Simulation summary

With r²SCAN, we obtain for tetragonal MgPbSeS (space group I4$_1$md, no. 109) a CBM effective mass of 0.21 mₑ.

Calculations on orthorhombic Ge$_2$Sn$_2$S$_3$Te (space group Amm2, no. 38) with rVV10 yield a CBM effective mass of 0.34 mₑ.

With PBEsol, we obtain for Cu2MgSiSe2Te2 (space group C2) a CBM effective mass of 0.10 mₑ.

With HSE06, we obtain for tetragonal YLuO$_2$H$_2$ (space group P$\bar{4}$m2, no. 115) a CBM effective mass of 0.77 mₑ.

Calculations on InB4P4Sb (space group I-4) with LDA yield a CBM effective mass of 0.35 mₑ.

With r²SCAN, we obtain for cubic TaIrGe (space group F$\bar{4}$3m, no. 216) a CBM effective mass of 0.28 mₑ.

With r²SCAN, we obtain for tetragonal CaSnTe$_2$ (space group P4/mmm, no. 123) a CBM effective mass of 0.11 mₑ.

With LDA, we obtain for PbAt2 (space group P63mc) a CBM effective mass of 0.17 mₑ.